Computed values

According to GGA-PBEsol, Pd2Na4O (C2/c, No. 15) has a phonon contribution to the resistivity at room temperature along the best-conducting axis of 20.96 μΩ-cm, a ratio of the largest to the smallest principal resistivity of 3.58, a phonon-limited electrical resistivity at 77 K from the Ziman formula of 5.19 μΩ-cm, a phonon-limited TCR at room temperature of 0.356 % per K, a Drude scattering time τ at room temperature of 36.7 fs and an unscreened plasma energy ħω_p calculated with the PBEsol functional of 2.18 eV.